Calculated properties

With HSE, we obtain for tetragonal MnNi2Pt [P4/mmm] a transverse speed of sound in a polycrystal of 2.420 km/s and an elastic Debye temperature of 339.6 K.
With GGA-PBEsol, we obtain for orthorhombic Ba3O7Sn2 [Cmmm] ((001) in-plane biaxial strain of +2%) a static dielectric constant of 31.0.
With GGA-PBEsol, we obtain for tetragonal F2FeO2Pb2 [I4/mmm] a formation energy of -1.50 eV per atom.
With HSE, we obtain for tetragonal HfSb2 [P4/nmm] a density of states within about 0.2 eV of the Fermi level of 0.309 states/eV per atom.
Calculations on trigonal I6RhTlZn [P312] with HSE yield a calculated band gap of 2.00 eV.
Calculations on cubic Ir7Ni [Fm-3m] with r²SCAN yield a density of 20.97 g/cm³, a mean distance to the nearest neighbour of 2.699 Å, a lattice constant a of 7.633 Å and a mean distance from the Ni site to its 12 nearest neighbours of 2.699 Å.
Calculations on tetragonal Ge2Ti2Y [I4/mmm] with LDA yield a density of states within about 0.2 eV of the Fermi level of 1.028 states/eV per atom.
With rSCAN, we obtain for tetragonal ordered Cd0.5Zn0.5Se0.25Te0.75 [P-4m2] (remark: doubtful: it includes the strain energy of another functional's geometry) a formation energy of -0.58 eV per atom.
With PET-OMat-S (machine-learned potential), we obtain for full-Heusler Co2MnSi ((001) in-plane biaxial strain of -0.5%) an energy relative to the unstrained cell of 0.441 meV/atom and a mean in-plane stress, positive in tension of -1.206 GPa.
Calculations on TaNiSi [F-43m] (at 15 GPa) with HSE yield a volume of 13.9 Å³ per atom.
Calculations on tetragonal BMg3N3 [P4/mmm] ((001) in-plane biaxial strain of +0.8%) with MS0 yield an energy relative to the unstrained cell of 0.966 meV/atom and a mean in-plane stress, positive in tension of 2.264 GPa.
With GGA-PBEsol, we obtain for monoclinic Ni5V [C2/m] (uniaxial strain ∥ [001]: +1%) a calculated band gap of 0.00 eV.